DFT results

Si(110), with one F on each top Si atom, etch step (*Si)(*SiF)2SiF + H2O(g) + H2O(g) → (*Si)(*SiF)2Si(OH) + HF(g) + H2O(g) (H2O replacing F, with a second H2O as the proton's relay), 1.25 nm² cell by transition-state theory on rev-vdW-DF2//r²SCAN+rVV10 (remark: r2SCAN+rVV10 missed its lab check on barriers; a higher saddle may lie on the way; the products lie above the transition state) => log10 of the rate constant in s⁻¹ for passage from the adsorbed state through the TS at 25 °C -1.1, log10 of the rate constant in s⁻¹ for passage from the adsorbed state through the TS at 250 °C 4.4, log10 of the rate constant in s⁻¹ for passage from the adsorbed state through the TS at 600 °C 7.4
Cl-terminated Si0.5Ge0.5(100)-(2×1) surface with one Cl per dimer atom, etch step (*Si)GeCl3 → *SiCl + GeCl2(g) (GeCl2 leaving; once the site has reacted with 2 Cl2), reactant-state bonds at one Ge centre: r(Ge–Cl) = 2.17/2.17/2.17 Å, r(Ge–Si) = 2.52 Å, cell area = 1.22 nm² by transition-state theory on rev-vdW-DF2//r²SCAN+rVV10 (remark: r2SCAN+rVV10 missed its lab check on barriers; includes the strain of a crowded layer; one random arrangement of the alloy) => log10 of the unimolecular rate constant in s⁻¹ at 25 °C, intermediate to transition state 9.6, log10 of the unimolecular rate constant in s⁻¹ at 250 °C, intermediate to transition state 11.0, log10 of the unimolecular rate constant in s⁻¹ at 600 °C, intermediate to transition state 11.8
alpha-cristobalite SiO2 (101) surface, single silanol coverage 4.9 /nm², reaction O-Ru(C5H5)(CO)2* + H2O → O-Ru(OH)(CO)2* + CpH (co-reactant's ligand exchange; following O-H* + RuCpEt(CO)2 → O-Ru(C5H5)(CO)2* + C2H6; the grafted Ru is bonded to one O of the surface), A = 1.63 nm² per surface cell by transition-state theory on r²SCAN+rVV10 (remark: this method missed its lab check on barriers; the products lie above the transition state) => common logarithm of the rate constant in s⁻¹ for the adsorbed reactant to cross the barrier at 300 °C -0.7, common logarithm of the rate constant in s⁻¹ for the adsorbed reactant to cross the barrier at 400 °C 1.3